| Formula | Space group | Case | Theory | Remark | Result |
|---|---|---|---|---|---|
| orthorhombic ZnMgSe2 | Pmc2_1 | holes | HSE06 + SOC | - | (PF/τ)_max (300 K) 7.0 ×10¹⁰ W/(m K² s); (PF/τ)_max (600 K) 19 ×10¹⁰ W/(m K² s); (PF/τ)_max (900 K) 34 ×10¹⁰ W/(m K² s) |
| hexagonal Y2O2S | P-3m1 | holes | r2SCAN + SOC | - | (PF/τ)_max (300 K) 13 ×10¹⁰ W/(m K² s); (PF/τ)_max (600 K) 30 ×10¹⁰ W/(m K² s); (PF/τ)_max (900 K) 44 ×10¹⁰ W/(m K² s) |
| tetragonal In2SbP | I-42d | holes | HSE06 + SOC | - | (PF/τ)_max (300 K) 5.3 ×10¹⁰ W/(m K² s); (PF/τ)_max (600 K) 21 ×10¹⁰ W/(m K² s); (PF/τ)_max (900 K) 42 ×10¹⁰ W/(m K² s) |
| monoclinic Ga4MgO7 | C2/c | conduction-band electrons | r2SCAN + SOC | - | (PF/τ)_max (300 K) 2.4 ×10¹⁰ W/(m K² s); (PF/τ)_max (600 K) 6.6 ×10¹⁰ W/(m K² s); (PF/τ)_max (900 K) 12 ×10¹⁰ W/(m K² s) |
| cubic ZnSe | Fm-3m | conduction-band electrons | r2SCAN + SOC | The undoped crystal's own electrons and holes change the coefficient by 10 μV/K or more up to 10²⁰ per cm³ at 300 K, up to 10²⁰ at 600 K and up to 10²¹ at 900 K, and the second set's often at heavier doping and lower temperature too. Those values, of which some even have their sign reversed, hang on the overlap, and on giving electrons and holes the same relaxation time. r2SCAN can close a real gap. HSE06 gives these bands no gap | (PF/τ)_max (300 K) 2.0 ×10¹⁰ W/(m K² s); (PF/τ)_max (600 K) 4.0 ×10¹⁰ W/(m K² s); (PF/τ)_max (900 K) 3.5 ×10¹⁰ W/(m K² s) |
| FeSi-type GaPt | - | holes | HSE06 + SOC | - | (PF/τ)_max (300 K) 6.7 ×10¹⁰ W/(m K² s); (PF/τ)_max (600 K) 21 ×10¹⁰ W/(m K² s); (PF/τ)_max (900 K) 37 ×10¹⁰ W/(m K² s) |
| trigonal Mg5BaSb4 | P-3m1 | holes | HSE06 + SOC | - | (PF/τ)_max (300 K, abs(S) ≥ 100 μV/K) 2.6 ×10¹⁰ W/(m K² s) |
| triclinic AlSrSi5O2N7 | P1 | holes | HSE06 + SOC | - | (PF/τ)_max (300 K) 6.7 ×10¹⁰ W/(m K² s); (PF/τ)_max (600 K) 14 ×10¹⁰ W/(m K² s); (PF/τ)_max (900 K) 16 ×10¹⁰ W/(m K² s) |